r2SCAN+U predicts that C2 Cs2 Mn1 O6 (space group R-3m, no. 166) has a mean Bader basin volume (Cs) of 32.0 Å³, a mean Bader basin volume (Mn) of 10.3 Å³, a mean Bader basin volume (C) of 3.5 Å³ and a mean Bader basin volume (O) of 15.2 Å³.
r2SCAN predicts that Ga2 Mn1 Ta6 (space group P-62m, no. 189) has a mean Bader basin volume (Ta) of 16.5 Å³, a mean Bader basin volume (Mn) of 14.8 Å³ and a mean Bader basin volume (Ga) of 17.3 Å³.
r2SCAN predicts that Ag2 Au4 Sn1 (space group Cmmm, no. 65) has a mean Bader basin volume (Ag) of 15.9 Å³, a mean Bader basin volume (Au) of 22.3 Å³ and a mean Bader basin volume (Sn) of 18.9 Å³.
r2SCAN+U gives Ba3 Mn2 Nb1 O9 (space group C2/m, no. 12) a mean Bader basin volume (Ba) of 20.3 Å³, a mean Bader basin volume (Mn) of 7.5 Å³, a mean Bader basin volume (Nb) of 8.8 Å³ and a mean Bader basin volume (O) of 12.1 Å³.
r2SCAN predicts that C3 Ca3 Ir1 N3 (space group P6_3/m, no. 176) has a mean Bader basin volume (Ca) of 13.5 Å³, a mean Bader basin volume (Ir) of 30.9 Å³, a mean Bader basin volume (C) of 10.8 Å³ and a mean Bader basin volume (N) of 18.9 Å³.
r2SCAN gives Ir12 Mg2 P7 (space group P-6, no. 174) a mean Bader basin volume (Mg) of 5.7 Å³, a mean Bader basin volume (Ir) of 17.2 Å³ and a mean Bader basin volume (P) of 12.2 Å³.
r2SCAN+rVV10 predicts that C8H7ClN2 (space group C2/c) has a mean Bader basin volume (C) of 9.9 Å³, a mean Bader basin volume (H) of 6.3 Å³, a mean Bader basin volume (N) of 16.8 Å³ and a mean Bader basin volume (Cl) of 31.4 Å³.
r2SCAN+rVV10 gives Bi1 Pd5 Se2 (space group I4/mmm, no. 139) a mean Bader basin volume (Pd) of 17.3 Å³, a mean Bader basin volume (Bi) of 18.6 Å³ and a mean Bader basin volume (Se) of 23.0 Å³.
r2SCAN predicts that Hf1 Mg2 Pd4 Sc1 (space group R-3m, no. 166) has a mean Bader basin volume (Sc) of 10.7 Å³, a mean Bader basin volume (Mg) of 5.7 Å³, a mean Bader basin volume (Hf) of 13.7 Å³ and a mean Bader basin volume (Pd) of 25.0 Å³.
r2SCAN gives SrCaGa4O8 (space group Imm2) a mean Bader basin volume (Sr) of 16.3 Å³, a mean Bader basin volume (Ca) of 14.6 Å³, a mean Bader basin volume (Ga) of 9.0 Å³ and a mean Bader basin volume (O) of 15.9 Å³.
r2SCAN predicts that Al3 Sb1 V12 (space group Pmmm, no. 47) has a mean Bader basin volume (V) of 13.2 Å³, a mean Bader basin volume (Al) of 14.7 Å³ and a mean Bader basin volume (Sb) of 22.8 Å³.
r2SCAN+U predicts that Li2AgUCl8 (space group P-1) has a mean Bader basin volume (Li) of 3.8 Å³, a mean Bader basin volume (Ag) of 22.8 Å³, a mean Bader basin volume (U) of 17.4 Å³ and a mean Bader basin volume (Cl) of 34.4 Å³.
r2SCAN gives BaCo2AsP (space group I4mm) a mean Bader basin volume (Ba) of 25.4 Å³, a mean Bader basin volume (Co) of 12.4 Å³, a mean Bader basin volume (As) of 22.9 Å³ and a mean Bader basin volume (P) of 20.6 Å³.
r2SCAN+U+rVV10 predicts that Ba2 Br6 Ni1 (space group P2_1/c, no. 14) has a mean Bader basin volume (Ba) of 26.8 Å³, a mean Bader basin volume (Ni) of 11.3 Å³ and a mean Bader basin volume (Br) of 35.4 Å³.
r2SCAN predicts that Bi1 Ca3 Pd8 (space group R3m, no. 160) has a mean Bader basin volume (Ca) of 13.4 Å³, a mean Bader basin volume (Pd) of 20.1 Å³ and a mean Bader basin volume (Bi) of 25.2 Å³.
r2SCAN+rVV10 gives Tl2HgBr4 (space group C2/m) a mean Bader basin volume (Tl) of 31.2 Å³, a mean Bader basin volume (Hg) of 21.6 Å³ and a mean Bader basin volume (Br) of 35.1 Å³.